Calculated properties

MACE-MPA-0+D3(BJ) (machine-learned potential) run on triclinic Zn6AgTi7O21 [P1, No. 1], pair in the middle configuration finished: pair interaction energy E_int (negative values indicate attraction) = 0.201 eV
HSE06 run on MoSi7C8 [P3m1] finished: DOS within ~0.4 eV of EF = 0.077 states/eV per atom
rVV10 run on triclinic MgGeF4 [P1, No. 1] finished: lowest Γ-point phonon frequency excluding acoustic modes (imaginary reported as negative) = 58.38 cm^-1
r2SCAN+rVV10 run on monoclinic FeBi2F8 [C2/m, No. 12] finished: calculated bandgap energy = 0.94 eV